Task: estimate the r2SCAN molecular dynamics result for the recoil ejection of Cl from the surface of Si(100)-(2×1):H surface (one H per dimer atom) after substitution of Cl for H at 0.8 sites/nm² (kick along the outward normal to the Cl atom, which has 1 Cl-Si bond to the surface and is outermost, 1.18 nm² cell at 0 K, one trajectory after a recoil of 5.013 eV).
Answer: potential energy change ΔV at 10.17 fs along the trajectory 0.86 eV, potential energy change ΔV at 22.44 fs along the trajectory 2.00 eV, potential energy change ΔV at 35.64 fs along the trajectory 2.87 eV, potential energy change ΔV at 53.24 fs along the trajectory 3.63 eV and potential energy change ΔV at 77.44 fs along the trajectory 4.00 eV